Simulation summary

## aminated monoclinic HfO2(001) with 3.8 × 10¹⁴ cm⁻² bridging NH2 and 3.8 × 10¹⁴ cm⁻² bridging OH, C atom (in CO2; bonded to 2 O, and to N of the surface) of reacted CO2 (turned into CH2NO2 (with NH2 from the slab, on Hf)), coverage 0.95 per nm²
r²SCAN+rVV10 results
remark: the surface is metastable, as it has a lower form; other products may be lower
shortest bond length C-O: 1.25 Å
longest bond length C-O: 1.30 Å
bond length C-N (to the surface): 1.34 Å
height above the adsorbate-free surface's top heavy atom: 1.0 Å